Q: What does r2SCAN + transition-state theory give for oxygen vacancy in amorphous In–Ga–Zn–O (In:Ga:Zn = 1:2:1) (171-atom sample no. 3) (remark: a learned potential made the glass; not checked against measurements; corrected for the glass's own relaxation)?
A: The log₁₀ D_eff (cm² s⁻¹) at 100 °C, accounting for trapping in charge state 0, with the Fermi level at the conduction-band minimum is -21.9, the log₁₀ D_eff (cm² s⁻¹) at 200 °C, accounting for trapping in charge state 0, with the Fermi level at the conduction-band minimum is -17.6, the log₁₀ D_eff (cm² s⁻¹) at 300 °C, accounting for trapping in charge state 0, with the Fermi level at the conduction-band minimum is -14.7 and the log₁₀ D_eff (cm² s⁻¹) at 400 °C, accounting for trapping in charge state 0, with the Fermi level at the conduction-band minimum is -12.7.

Q: What does r2SCAN + transition-state theory give for oxygen vacancy in amorphous In–Ga–Zn–O (In:Ga:Zn = 1:3:6) (154-atom sample no. 2) (remark: a learned potential made the glass; not checked against measurements; corrected for the glass's own relaxation)?
A: The log10 of the defect diffusion coefficient in cm²/s for charge state +2 at 100 °C is -23.8, the log10 of the defect diffusion coefficient in cm²/s for charge state +2 at 200 °C is -18.9, the log10 of the defect diffusion coefficient in cm²/s for charge state +2 at 300 °C is -15.8 and the log10 of the defect diffusion coefficient in cm²/s for charge state +2 at 400 °C is -13.6.

Q: What does HSE06 (relaxed in HSE06) + transition-state theory with r2SCAN prefactors give for H_i defect in amorphous In-Ga oxide, cation ratio In:Ga = 3:1 (180-atom sample no. 2) (remark: a learned potential made the glass; the activation energy is too high, to judge by measurements)?
A: The log10 of the defect diffusion coefficient in cm²/s for charge state +1 at 100 °C is -17.3, the log10 of the defect diffusion coefficient in cm²/s for charge state +1 at 200 °C is -14.1, the log10 of the defect diffusion coefficient in cm²/s for charge state +1 at 300 °C is -11.9 and the log10 of the defect diffusion coefficient in cm²/s for charge state +1 at 400 °C is -10.4.

Q: What does DD-PBE0 + transition-state theory with r2SCAN prefactors give for oxygen vacancy in amorphous In–Ga–Zn–O (In:Ga:Zn = 3:1:2) (168-atom sample no. 2) (remark: a learned potential made the glass; not checked against measurements)?
A: The log10 of the defect diffusion coefficient in cm²/s for charge state +2 at 100 °C is -21.3, the log10 of the defect diffusion coefficient in cm²/s for charge state +2 at 200 °C is -17.2, the log10 of the defect diffusion coefficient in cm²/s for charge state +2 at 300 °C is -14.5 and the log10 of the defect diffusion coefficient in cm²/s for charge state +2 at 400 °C is -12.7.

Task: estimate the HSE06 (relaxed in HSE06) + transition-state theory with r2SCAN prefactors result for oxygen vacancy in amorphous In–Ga–Zn–O (In:Ga:Zn = 2:1:3) (162-atom sample no. 5) (remark: a learned potential made the glass; not checked against measurements).
Answer: log10 of the defect diffusion coefficient in cm²/s for charge state +2 at 100 °C -21.3, log10 of the defect diffusion coefficient in cm²/s for charge state +2 at 200 °C -17.3, log10 of the defect diffusion coefficient in cm²/s for charge state +2 at 300 °C -14.6 and log10 of the defect diffusion coefficient in cm²/s for charge state +2 at 400 °C -12.7

Task: estimate the r2SCAN + transition-state theory result for an O vacancy in amorphous Ga-Zn oxide (Ga:Zn = 5:1) (174-atom sample no. 8) (remark: a learned potential made the glass; not checked against measurements).
Answer: log₁₀ D_eff (cm² s⁻¹) at 100 °C, accounting for trapping in charge state 0, with the Fermi level at the conduction-band minimum -26.7, log₁₀ D_eff (cm² s⁻¹) at 200 °C, accounting for trapping in charge state 0, with the Fermi level at the conduction-band minimum -21.4, log₁₀ D_eff (cm² s⁻¹) at 300 °C, accounting for trapping in charge state 0, with the Fermi level at the conduction-band minimum -17.9 and log₁₀ D_eff (cm² s⁻¹) at 400 °C, accounting for trapping in charge state 0, with the Fermi level at the conduction-band minimum -15.4

Task: estimate the r2SCAN + transition-state theory result for interstitial H in amorphous In-Zn oxide (In:Zn = 5:1) (174-atom sample no. 1) (remark: a learned potential made the glass; the activation energy is too high, to judge by measurements).
Answer: log10 of the defect diffusion coefficient in cm²/s for charge state +1 at 100 °C -17.4, log10 of the defect diffusion coefficient in cm²/s for charge state +1 at 200 °C -14.2, log10 of the defect diffusion coefficient in cm²/s for charge state +1 at 300 °C -12.2 and log10 of the defect diffusion coefficient in cm²/s for charge state +1 at 400 °C -10.7

Q: What does HISS + transition-state theory with r2SCAN prefactors give for oxygen vacancy in amorphous In–Ga–Zn–O (In:Ga:Zn = 4:1:1) (174-atom sample no. 1) (remark: a learned potential made the glass; not checked against measurements; the highest saddle's energy is only estimated)?
A: The log10 of the defect diffusion coefficient in cm²/s for charge state +2 at 100 °C is -24.2, the log10 of the defect diffusion coefficient in cm²/s for charge state +2 at 200 °C is -19.3, the log10 of the defect diffusion coefficient in cm²/s for charge state +2 at 300 °C is -16.2 and the log10 of the defect diffusion coefficient in cm²/s for charge state +2 at 400 °C is -14.0.

Q: What does DD-PBE0 + transition-state theory with r2SCAN prefactors give for H interstitial defect in amorphous InGaZnO4, cooling rate = 270 K/ps (168-atom sample no. 1) (remark: a learned potential made the glass; the activation energy is too high, to judge by measurements)?
A: The log10 of the defect diffusion coefficient in cm²/s for charge state +1 at 100 °C is -19.3, the log10 of the defect diffusion coefficient in cm²/s for charge state +1 at 200 °C is -15.4, the log10 of the defect diffusion coefficient in cm²/s for charge state +1 at 300 °C is -12.9 and the log10 of the defect diffusion coefficient in cm²/s for charge state +1 at 400 °C is -11.1.

Task: estimate the HISS + transition-state theory with r2SCAN prefactors result for a-Ga2O3 with interstitial H (180-atom sample no. 3) (remark: a learned potential made the glass; the activation energy is too high, to judge by measurements).
Answer: log10 of the defect diffusion coefficient in cm²/s for charge state +1 at 100 °C -19.9, log10 of the defect diffusion coefficient in cm²/s for charge state +1 at 200 °C -15.9, log10 of the defect diffusion coefficient in cm²/s for charge state +1 at 300 °C -13.4 and log10 of the defect diffusion coefficient in cm²/s for charge state +1 at 400 °C -11.6

Task: estimate the HSE06 (relaxed in HSE06) + transition-state theory with r2SCAN prefactors result for oxygen vacancy in amorphous In–Ga–O (In:Ga = 1:2) (180-atom sample no. 2) (remark: a learned potential made the glass; not checked against measurements; corrected for the glass's own relaxation).
Answer: log10 of the defect diffusion coefficient in cm²/s for charge state +2 at 100 °C -22.7, log10 of the defect diffusion coefficient in cm²/s for charge state +2 at 200 °C -18.1, log10 of the defect diffusion coefficient in cm²/s for charge state +2 at 300 °C -15.2 and log10 of the defect diffusion coefficient in cm²/s for charge state +2 at 400 °C -13.1

Q: What does DD-PBE0 + transition-state theory with r2SCAN prefactors give for oxygen vacancy in amorphous In–Zn–O (In:Zn = 1:3) (153-atom sample no. 5) (remark: a learned potential made the glass; not checked against measurements)?
A: The log₁₀ D_eff (cm² s⁻¹) at 100 °C, accounting for trapping in charge state 0, with the Fermi level at the conduction-band minimum is -21.8, the log₁₀ D_eff (cm² s⁻¹) at 200 °C, accounting for trapping in charge state 0, with the Fermi level at the conduction-band minimum is -16.8, the log₁₀ D_eff (cm² s⁻¹) at 300 °C, accounting for trapping in charge state 0, with the Fermi level at the conduction-band minimum is -13.6 and the log₁₀ D_eff (cm² s⁻¹) at 400 °C, accounting for trapping in charge state 0, with the Fermi level at the conduction-band minimum is -11.3.

Q: What does HSE06 + transition-state theory with r2SCAN prefactors give for oxygen vacancy in amorphous In–Zn–O (In:Zn = 1:1) (162-atom sample no. 5) (remark: a learned potential made the glass; not checked against measurements; corrected for the glass's own relaxation)?
A: The log10 of the defect diffusion coefficient in cm²/s for charge state +2 at 100 °C is -18.2, the log10 of the defect diffusion coefficient in cm²/s for charge state +2 at 200 °C is -14.9, the log10 of the defect diffusion coefficient in cm²/s for charge state +2 at 300 °C is -12.8 and the log10 of the defect diffusion coefficient in cm²/s for charge state +2 at 400 °C is -11.3.

Q: What does DD-PBE0 + transition-state theory with r2SCAN prefactors give for an O vacancy in amorphous In-Ga-Zn oxide (In:Ga:Zn = 4:2:3) (168-atom sample no. 2) (remark: a learned potential made the glass; not checked against measurements)?
A: The log₁₀ D_eff (cm² s⁻¹) at 100 °C, accounting for trapping in charge state 0, with the Fermi level at the conduction-band minimum is -23.6, the log₁₀ D_eff (cm² s⁻¹) at 200 °C, accounting for trapping in charge state 0, with the Fermi level at the conduction-band minimum is -18.8, the log₁₀ D_eff (cm² s⁻¹) at 300 °C, accounting for trapping in charge state 0, with the Fermi level at the conduction-band minimum is -15.6 and the log₁₀ D_eff (cm² s⁻¹) at 400 °C, accounting for trapping in charge state 0, with the Fermi level at the conduction-band minimum is -13.3.

Task: estimate the DD-PBE0 + transition-state theory with r2SCAN prefactors result for oxygen vacancy in amorphous In–Ga–Zn–O (In:Ga:Zn = 1:4:1) (174-atom sample no. 1) (remark: a learned potential made the glass; not checked against measurements; corrected for the glass's own relaxation; a lower path may be missing).
Answer: log10 of the defect diffusion coefficient in cm²/s for charge state +2 at 100 °C -33.8, log10 of the defect diffusion coefficient in cm²/s for charge state +2 at 200 °C -27.3, log10 of the defect diffusion coefficient in cm²/s for charge state +2 at 300 °C -23.0 and log10 of the defect diffusion coefficient in cm²/s for charge state +2 at 400 °C -20.1

Task: estimate the HISS + transition-state theory with r2SCAN prefactors result for oxygen vacancy in amorphous In–Ga–Zn–O (In:Ga:Zn = 1:1:2) (mean over samples) (remark: a learned potential made the glass; not checked against measurements).
Answer: log10 of the defect diffusion coefficient in cm²/s for charge state +2 at 100 °C -20.5, log10 of the defect diffusion coefficient in cm²/s for charge state +2 at 200 °C -16.3, log10 of the defect diffusion coefficient in cm²/s for charge state +2 at 300 °C -13.6 and log10 of the defect diffusion coefficient in cm²/s for charge state +2 at 400 °C -11.7